Within LDA, rhombohedral CrCu2SbTe4 in #166 (1/1 superlattice) (remark: doubtful: it includes the strain energy of another functional's geometry) is found to have a formation energy of 0.40 eV/atom.

Within PBEsol+DMFT, tetragonal RhIr2Co2 in #85 (2/2 superlattice) is found to have a calculated band gap of 0.00 eV.

Within r2SCAN, Y4N in C2/c is found to have a volume of 28.6 Å³/atom.

Within PET-OMAD-S (machine-learned potential), tetragonal Nb2HfN in #129 is found to have a formation energy of -0.93 eV/atom.

BaSrMg2O8 in C2 (1 + 1 superlattice) was studied in LDA, where its calculated band gap equals 2.26 eV.

Within WC, hexagonal Y2N in #186 is found to have a density of states within about 0.4 eV of the Fermi level of 0.860 states/eV per atom.

Cr4BC in P4/mbm (2 + 2 superlattice) was studied in HSE12, where its density of states within about 0.4 eV of the Fermi level equals 0.436 states/eV per atom.

monoclinic SnCs2GeCl2Br4 in #8 (1/1 superlattice) was studied in MACE-MPA-0 (machine-learned potential), where its shear modulus (Hill average) equals 6.68 GPa, its Young's modulus (Hill average) equals 16.63 GPa, its Poisson's ratio (Hill average) equals 0.244, its longitudinal speed of sound in a polycrystal equals 2.335 km/s, its transverse speed of sound in a polycrystal equals 1.359 km/s and its elastic Debye temperature equals 132.5 K.

BaSrFe2Co2P4 in C222 (1 + 1 superlattice) was studied in r2SCAN, where its mean distance from Sr to its 20 nearest neighbours equals 3.483 Å.

Within r2SCAN, orthorhombic ordered Ta0.5Nb0.5Co2 in #51 (2/2 superlattice) is found to have a volume of 12.4 Å³/atom.

tetragonal Ir6FeCr in #123 (1/1 superlattice) was studied in SevenNet-0 (machine-learned potential), where its formation energy equals -0.17 eV/atom.

triclinic FeAgCl3I in #1 was studied in r2SCAN, where its formation energy equals -0.83 eV/atom.

Within rSCAN, orthorhombic W6CrV in #47 (1/1 superlattice) (remark: doubtful: it includes the strain energy of another functional's geometry) is found to have a formation energy of 0.02 eV/atom.

Within PET-MAD-S 1.6 (machine-learned potential), ZrTl3Cd3 in R-3m (1 + 1 superlattice) is found to have a bulk modulus of 48 GPa.

tetragonal Sn2SrBaN4 in #82 (1/1 superlattice) was studied in GLLB-SC, where its hole mass (harmonic mean over directions) equals 1.458 m_e.

Within SCAN+rVV10, 1T-CrTe2 in #164 is found to have a density of states within about 0.4 eV of the Fermi level of 0.429 states/eV per atom, a spin polarisation near the Fermi level of 31.67 % and a largest spin moment on one atom of 3.122 μB.